Q: What does AM05 give for YScAsTe (R3m)?
A: The E_f is -1.41 eV per atom.

Task: estimate the r2SCAN result for double perovskite Ba2ScTaO6 (Fm-3m).
Answer: E_f -3.50 eV per atom

Task: estimate the r2SCAN result for Be3Zn5S8 (P3m1).
Answer: E_f -1.04 eV per atom

Q: What does PBEsol give for SrNiZnGa (R3m)?
A: The E_f is -0.31 eV per atom.

Task: estimate the r2SCAN result for CsCdP (P-6m2).
Answer: E_f -0.45 eV per atom

Task: estimate the HSE06 result for MnCu2Ga (P4/mmm) (remark: not the ground state; doubtful: it relaxed to a cell whose proportions differ from the given one's by over 8%).
Answer: E_f -0.10 eV per atom

Q: What does PET-OMAD-S (machine-learned potential) give for LaRhTe (F-43m)?
A: The E_f is -1.07 eV per atom.

Q: What does PBEsol give for ordered SnSe0.75Te0.25 (Pmmm)?
A: The E_f is -0.39 eV per atom.

Task: estimate the r2SCAN result for Sr2MnZnO2Te2 (Cm).
Answer: E_f -1.86 eV per atom

Task: estimate the MACE-MPA-0 (machine-learned potential) result for Cs2CdZrO4 (I-4).
Answer: E_f -2.15 eV per atom

Task: estimate the LDA result for ZrPt3S8 (P-3m1).
Answer: E_f -0.82 eV per atom

Q: What does PET-OMat-S (machine-learned potential) give for ordered Ba0.5Ca0.5RhGe (P4mm)?
A: The E_f is -0.70 eV per atom.